{"formula": "CuLiO", "sg": "I4/mmm", "xc": "r²SCAN", "theoretical density [g/cm^3]": 4.27, "cohesive energy Ec [eV atom⁻¹]": 4.07}
{"formula": "CrNa2O3", "sg": "C2/m", "xc": "r2SCAN+U", "theoretical density [g/cm^3]": 3.86, "decomposition energy ΔEd (compound minus competing phases) [meV/atom]": 56}
{"formula": "Ga4Ti2Y", "sg": "I4/mmm", "xc": "GGA-PBE", "formation energy [eV atom⁻¹]": -0.55}
{"formula": "cubic perovskite CsYbF3", "sg": "Pm-3m", "xc": "HSE", "calculated smallest direct gap [eV]": 1.84}
{"formula": "SnDy3C", "sg": "Pm-3m", "xc": "r2SCAN+rVV10", "Nd(EF) of Dy [per eV per Dy atom]": 0.60}
{"formula": "HgCu2SCl2", "sg": "C2/m", "xc": "r2SCAN+rVV10", "theoretical density [g/cm^3]": 5.70, "decomposition energy ΔEd (compound minus competing phases) [meV/atom]": 35, "cohesive energy Ec [eV atom⁻¹]": 2.98}
{"formula": "NiZr2", "sg": "Fddd", "expt.": "NiZr2 (CuAl2 type (C16), I4/mcm): bulk modulus 119 GPa (extrapolated to 0 K)", "xc": "GGA-PBE", "B0 [GPa]": 121}
{"formula": "NbMnLiTe4", "sg": "I-4", "xc": "r²SCAN", "theoretical density [g/cm^3]": 4.51, "cohesive energy Ec [eV atom⁻¹]": 3.39}